First-principles data

BaSiN2 (space group Cmce); HSE; minimum vertical separation between the two lowest conduction bands near the CBM (HSE06, up to 5 eV) 0.01 eV
In5As3S3 (space group Pmm2), carriers: electrons; HSE; minimum vertical separation between the two lowest conduction bands near the CBM (HSE06, up to 5 eV) 1.42 eV